Formula; Space group; Functional; Remark; net spin moment [μB per atom]
CuCl; I4/m; r²SCAN; -; 0.00
Hg4Nb3S6; P-62m; r2SCAN+rVV10; -; 0.00
LiAlH; P4/mmm; r2SCAN+rVV10; -; 0.00
Nb2ReOs; Fm-3m; PBE0; -; 0.00
TeCl2F2; P-3; r2SCAN+D4; -; 0.00
KAuF4; I4/mcm; r²SCAN; -; 0.00
CoAlV2O8; P2; r²SCAN; -; 0.00
Li2ScAl; Fm-3m; r²SCAN; -; 0.00
PdPt3; Pm-3m; r²SCAN; -; 0.30
KNi3In5; P6/mmm; r²SCAN; -; 0.00
Th3Al2C4; P2/m; r²SCAN; -; 0.00
Ca2AlSiH2; R3m; r2SCAN+rVV10; -; 0.00
Li2IrTlH6; R3m; r²SCAN; -; 0.00
CdF2·2H2O; C2/m; r2SCAN+D4; -; 0.00
rhombohedral BiI3; R-3; r²SCAN; -; 0.00
LiCu3O2; R-3m; HSE; -; 0.00
MoBeSi; P4/nmm; r²SCAN; -; 0.00
Rb4BaSrAg2; P3m1; r²SCAN; -; 0.00
CsCd4As2I3; C2; r2SCAN+rVV10; -; 0.00
BaCaZnP2; Cmc21; r²SCAN; -; 0.00
LiAlSi; F-43m; HSE; -; 0.00
RbGeH3; Cm; r2SCAN+rVV10; -; 0.00
Ni2Zn3; I4/mmm; r²SCAN; -; 0.00
Ho2Ni2AlB6; Cmmm; r²SCAN; 4f moments left out; 0.00
Ag3S8; R-3; r²SCAN; -; 0.00
Nb4CuSn2B; I4/mcm; r²SCAN; -; 0.00
LiTl2YCl6; Fm-3m; r²SCAN; -; 0.00
SrPtAs; P63/mmc; GGA-PBEsol; -; 0.00
Sr2Pd3P3; Immm; r²SCAN; -; 0.00
Sb4O5Br2; P21/c; r2SCAN+rVV10; -; 0.00
PdPt2In2Ga; Cmmm; r2SCAN+rVV10; -; 0.00
Cs2Na2TiSe4; P42/mcm; r2SCAN+rVV10; -; 0.00